Na-doped CuI (10^17 cm⁻³) grown at 350 °C with an anion share of 0.7 was studied in HSE (33% exact exchange) with PBEsol spin-orbit shift, where its acceptor level equals 0.150 eV.